| Formula | Space group | Case | Theory | Remark | Result |
|---|---|---|---|---|---|
| Ti2CoRuPt2Cu2 | Pmmm | 1 + 1 superlattice | SevenNet-l3i5 (machine-learned potential) | - | bulk modulus B 196 GPa |
| LaYSc<sub>2</sub>O<sub>6</sub> | P-6m2, no. 187 | 2 + 2 superlattice | PW91 | doubtful: the result may have an error that comes from the set-up or the analysis | average electron effective mass 1.01 mₑ |
| CoNiPd | P3m1, no. 156 | - | PET-OMat-S (machine-learned potential) | - | bulk modulus B 182 GPa |
| HZO (HfZrO<sub>4</sub>) | Pc, no. 7 | - | vdW-DF-cx | - | enthalpy of formation -3.7 eV/atom |
| TlGaSeTe | - | 2D sheet | r2SCAN+D3(BJ) | doubtful | CBM depth below vacuum 4.7 eV |
| Al3Ga3P4As2 | Cm | 2 + 2 superlattice | PBEsol+D3(BJ) | - | average electron effective mass 0.33 mₑ |
| MgScAu<sub>6</sub> | P-3m1, no. 164 | 2 + 2 superlattice | r²SCAN | - | DOS within ~0.4 eV of E<sub>F</sub> 0.422 states/eV per atom |
| Ag | C2/m | - | GGA-PBE | - | DOS within ~0.4 eV of E<sub>F</sub> 0.273 states/eV per atom |
| MoVSe<sub>4</sub> | P-6m2, no. 187 | - | vdW-DF-cx | - | computed VBM–CBM gap 0.0 eV |
| lead diiodide (PbI<sub>2</sub>) | - | 2D sheet, two layers, parallel, I over Pb | SCAN | - | E<sub>vac</sub> − E<sub>VBM</sub> 6.6 eV |
| CrPCl | - | 2D sheet, two layers, turned 180°, P over Cr | rev-vdW-DF2 | - | largest local spin magnetic moment μ<sub>spin</sub> 2.351 Bohr magnetons; interlayer binding energy of the bilayer 0.315 J m⁻² |
| GeSb2Se4 | - | sheet | HSE | - | computed VBM–CBM gap 0.4 eV |
| tungsten disulphide (WS<sub>2</sub>) | - | 2D sheet, two layers, parallel, S over S | MACE-MPA-0+D3(BJ) (machine-learned potential) | - | interlayer binding energy of the bilayer 0.336 J m⁻² |
| Sb<sub>2</sub>Se<sub>2</sub>Te | - | 2D sheet | SCAN | - | CBM depth below vacuum 4.7 eV |
| LaLuGeI2 | - | sheet, two layers, turned 180°, I over Lu | HSE | doubtful: the run may have ended in a false, metastable or unconverged electronic or spin state | CBM depth below vacuum 4.1 eV |
| Ti<sub>4</sub>CN<sub>3</sub> | Cmmm, no. 65 | - | GGA-PBEsol | - | a-axis length 5.984 Å; length of lattice vector b 8.458 Å; unit-cell parameter c 2.986 Å; crystal density 5.394 g/cm3; average nearest-neighbour interatomic distance 2.107 Å; mean interatomic distance between titanium and its 6 nearest neighbouring atoms 2.114 Å |